Calculated properties

Task: estimate the r2SCAN+rVV10 result for orthorhombic CaCsI$_{3}$ (space group Pnma, no. 62).
Answer: magnetic moment per atom 0.00 Bohr magnetons per atom

Q: What does r²SCAN give for K2CdPb (space group Cmcm)?
A: The E$_{form}$ is -0.28 eV atom⁻¹.

Q: What does r2SCAN+rVV10 give for Y(CO$_{3}$)(OH)·H$_{2}$O (space group Cc, no. 9)?
A: The density is 3.19 g cm⁻³, the energy relative to competing phases is 24 meV atom⁻¹ and the E$_{coh}$ is 5.30 eV atom⁻¹.

Task: estimate the rev-vdW-DF2 result for AsF$_{5}$ (space group P6$_{3}$/mmc, no. 194).
Answer: E$_{form}$ -2.08 eV atom⁻¹

Q: What does GGA-PBE give for Ba2GeSe4 (space group P21/m)?
A: The calculated minimum vertical gap between the valence and conduction bands is 1.39 eV.

Q: What does GGA-PBE give for MgYSi (space group Pnma, no. 62)?
A: The magnetic moment per atom is 0.00 Bohr magnetons per atom.

Task: estimate the r²SCAN result for AlTm$_{3}$S$_{6}$ (space group R3, no. 146) (remark: 4f moments left out).
Answer: magnetic moment per atom 0.00 Bohr magnetons per atom

Task: estimate the r²SCAN result for AlNi$_{6}$Ta (space group Fm$\bar{3}$m, no. 225).
Answer: density 10.13 g cm⁻³, energy relative to competing phases 36 meV atom⁻¹, E$_{coh}$ 5.31 eV atom⁻¹ and N(E$_{F}$) 0.16 per eV per atom

Task: estimate the r2SCAN0 result for alpha-AlNaO$_{2}$.
Answer: magnetic moment per atom 0.00 Bohr magnetons per atom

Task: estimate the r²SCAN result for Mo$_{5}$Na$_{2}$O$_{14}$ (space group Immm, no. 71) (no spin).
Answer: volume per atom 12.1 Å³/atom

Q: What does r²SCAN give for EuFe4Al8 (space group I4/mmm)?
A: The calculated band-gap energy is 0.00 eV.

Task: estimate the r²SCAN result for CdHgNa$_{2}$ (space group F$\bar{4}$3m, no. 216).
Answer: density 6.35 g cm⁻³, E$_{coh}$ 1.10 eV atom⁻¹ and N(E$_{F}$) 0.39 per eV per atom

Task: estimate the r²SCAN result for BeEuF$_{4}$ (space group I4$_{1}$/amd, no. 141).
Answer: density 4.75 g cm⁻³, energy relative to competing phases 22 meV atom⁻¹ and E$_{coh}$ 5.40 eV atom⁻¹

Q: What does r²SCAN give for Pd$_{3}$Ti$_{3}$Si$_{2}$P (space group P$\bar{6}$2m, no. 189)?
A: The B$_{0}$ is 175 GPa.

Task: estimate the GGA-PBEsol result for NbRuK$_{2}$O$_{6}$ (space group Imma, no. 74).
Answer: magnetic moment per atom 0.00 Bohr magnetons per atom

Q: What does GGA-PBE give for FeLiAs (space group P$\bar{6}$2m, no. 189)?
A: The magnetic moment per atom is 0.00 Bohr magnetons per atom.

Task: estimate the r2SCAN+rVV10 result for TlCsF$_{2}$ (space group P2$_{1}$/m, no. 11).
Answer: volume per atom 23.3 Å³/atom

Task: estimate the HSE result for Ba<sub>2</sub>ThGeO<sub>6</sub> (space group Fm-3m).
Answer: E$_{form}$ -2.85 eV atom⁻¹

Q: What does r2SCAN+rVV10 give for Tl2HgTe4 (space group I-42d) (no spin)?
A: The E$_{form}$ is -0.14 eV atom⁻¹.

Task: estimate the r²SCAN result for CdLa$_{2}$Sb$_{4}$ (space group P$\bar{4}$m2, no. 115).
Answer: density 6.77 g cm⁻³, energy relative to competing phases 13 meV atom⁻¹, E$_{coh}$ 3.66 eV atom⁻¹ and N(E$_{F}$) 0.27 per eV per atom

Q: What does HSE06+D3 give for WF$_{3}$ (space group C2/m, no. 12)?
A: The calculated band-gap energy is 3.62 eV.

Q: What does r2SCAN+rVV10 give for ZnRb$_{2}$GeSe$_{4}$ (space group I$\bar{4}$2m, no. 121)?
A: The E$_{form}$ is -0.97 eV atom⁻¹.

Task: estimate the HSE result for AlMn$_{3}$TlO$_{8}$ (space group R$\bar{3}$m, no. 166).
Answer: calculated band-gap energy 3.00 eV

Q: What does r2SCAN+U give for Ni$_{2}$LiKO$_{4}$ (space group Cmcm, no. 63)?
A: The largest local moment is 1.00 Bohr magnetons, the net magnetization is 0.00 T and the energy of the lowest non-ferromagnetic order relative to the ferromagnetic state is -6 meV per magnetic atom.